Calculated properties

tetragonal Cs₂Rb₂KF₅ in P4₂/m by PBEsol → net magnetic moment μ 0.0 μ_B/atom
Cs4MnSe4 in Ama2 by r²SCAN+rVV10 → net magnetic moment μ 0.0 μ_B/atom